Q: What does PBEsol give for an I atom occupying a Se lattice site (ISe) in a sheet of ordered AlSe₀.₅S₀.₅ (substituted fraction x = 1/9) (remark: doubtful: the moment doesn't fit the electron count, so bands are partly filled on this k-mesh)?
A: The cell spin magnetic moment is 0.778 μ_B and the maximum site-projected spin moment is 0.014 μ_B.

Q: What does PBE+D3(BJ) give for a neutral Cd vacancy (VCd) in Mg₂CdZnO₄ in P3m1 (32-site supercell)?
A: The cell spin magnetic moment is 1.965 μ_B and the maximum site-projected spin moment is 0.422 μ_B.

Task: estimate the PBEsol result for a N atom occupying an O lattice site (NO) (site 3 of 3) in Ta₂O₅ in Cmmm (20% N doping) (remark: doubtful).
Answer: cell spin magnetic moment 0.143 μ_B and maximum site-projected spin moment 0.074 μ_B

Task: estimate the PBEsol result for a P atom occupying a Te lattice site (PTe) (next to 1 Cd and 3 Mn) in CdMnTe₂ in Cm (substituted fraction x = 1/16) (remark: doubtful).
Answer: cell spin magnetic moment 0.118 μ_B and maximum site-projected spin moment 4.066 μ_B

Task: estimate the r²SCAN result for a Cd atom occupying a Bi lattice site (CdBi) in NaBiF₄ in R3̄m (substituted fraction x = 1/4).
Answer: cell spin magnetic moment 1 μ_B and maximum site-projected spin moment 0.075 μ_B

Q: What does PBE give for a P atom occupying an O lattice site (PO) (site 1 of 8) in SiO₂ in P1 (substituted fraction x = 1/16)?
A: The cell spin magnetic moment is 1 μ_B and the maximum site-projected spin moment is 0.370 μ_B.

Q: What does PBE give for a N atom occupying an O lattice site (NO) (site 1 of 3) in Si₂GeO₆ in C2 (16.7% N doping)?
A: The cell spin magnetic moment is 1 μ_B and the maximum site-projected spin moment is 0.546 μ_B.

Task: estimate the PBE result for a neutral N vacancy (VN) (site 4 of 6) in Sc₃In₂AlN₆ in P3m1 (36-site supercell) (remark: doubtful: the moment doesn't fit the electron count, so bands are partly filled on this k-mesh).
Answer: cell spin magnetic moment 0.875 μ_B and maximum site-projected spin moment 0.097 μ_B

Q: What does LDA give for a neutral Sb-on-Te antisite defect (SbTe) (site 2 of 5) in Ge₂Sb₂Te₅ in Cm (36-site supercell) (remark: doubtful)?
A: The cell spin magnetic moment is 0.395 μ_B and the maximum site-projected spin moment is 0.094 μ_B.

Q: What does LDA give for Ag substituting for Zn in Mg3ZnO4 in Pm-3m (1 in 4) (remark: doubtful)?
A: The cell spin magnetic moment is 0.409 μ_B and the maximum site-projected spin moment is 0.121 μ_B.

Q: What does PBEsol give for a neutral F vacancy in rhombohedral LaOF in R-3m (24-atom cell)?
A: The cell spin magnetic moment is 1 μ_B and the maximum site-projected spin moment is 0.048 μ_B.

Task: estimate the PBE0 result for a neutral Sb-on-Ga antisite in zinc-blende GaSb in F-43m (32-atom cell) (remark: doubtful).
Answer: cell spin magnetic moment 0.000 μ_B

Task: estimate the rev-vdW-DF2 result for a neutral Te-on-Al antisite defect (TeAl) in Ge₂SbAlTe₅ in P3m1 (36-site supercell) (remark: doubtful).
Answer: cell spin magnetic moment 0.437 μ_B and maximum site-projected spin moment 0.050 μ_B

Task: estimate the PBEsol result for a neutral Mn vacancy in Mn2V2O7 in C2/m (33-atom cell).
Answer: cell spin magnetic moment 23 μ_B and maximum site-projected spin moment 3.655 μ_B

Q: What does optB88-vdW give for a neutral Ga vacancy in CuAu-ordered GaAlN2 in P-4m2 (32-atom cell)?
A: The cell spin magnetic moment is 3 μ_B and the maximum site-projected spin moment is 0.620 μ_B.

Task: estimate the PBE+D3(BJ) result for Sb substituting for Mo (site 2 of 2) in WMo3S8 in Imm2 (1 in 6) (remark: doubtful: the moment doesn't fit the electron count, so bands are partly filled on this k-mesh).
Answer: cell spin magnetic moment 0.747 μ_B and maximum site-projected spin moment 0.162 μ_B

Q: What does PBEsol give for a neutral Ga vacancy in GaAlS3 in R3c (40-atom cell) (remark: doubtful: the moment doesn't fit the electron count, so bands are partly filled on this k-mesh)?
A: The cell spin magnetic moment is 0.805 μ_B and the maximum site-projected spin moment is 0.075 μ_B.

Q: What does PBEsol+D3 give for P substituting for S (site 2 of 7) in Ge4S7Se in P3m1 (3.57% P) (remark: doubtful)?
A: The cell spin magnetic moment is 0.169 μ_B and the maximum site-projected spin moment is 0.088 μ_B.

Q: What does PBEsol+D3 give for an As atom occupying a Te lattice site (AsTe) in InTe in P6₃/mmc (substituted fraction x = 1/16) (remark: doubtful)?
A: The cell spin magnetic moment is 0.016 μ_B and the maximum site-projected spin moment is 0.001 μ_B.

Q: What does LDA give for neutral F at an interstitial site (Fᵢ) in ordered In₀.₅Ga₀.₅Se in P6̄m2 (32-site supercell) (remark: doubtful)?
A: The cell spin magnetic moment is 0.000 μ_B and the maximum site-projected spin moment is 0.000 μ_B.

Q: What does RPBE give for a neutral Ge vacancy in MgZnGeO4 in Imma (28-atom cell)?
A: The cell spin magnetic moment is 4 μ_B and the maximum site-projected spin moment is 0.496 μ_B.

Task: estimate the LDA result for a neutral Sn vacancy (VSn) in MgSnN₂ in R3m (64-site supercell).
Answer: cell spin magnetic moment 3.999 μ_B and maximum site-projected spin moment 1.025 μ_B

Q: What does HSE06 give for a La atom occupying a Ba lattice site (LaBa) in rocksalt BaS (25% La doping) (remark: doubtful)?
A: The cell spin magnetic moment is 0.250 μ_B and the maximum site-projected spin moment is 0.081 μ_B.

Q: What does PBEsol give for a neutral Ga vacancy (VGa) in zincblende GaP (32-site supercell) (remark: doubtful: the moment doesn't fit the electron count, so bands are partly filled on this k-mesh)?
A: The cell spin magnetic moment is 1.889 μ_B and the maximum site-projected spin moment is 0.166 μ_B.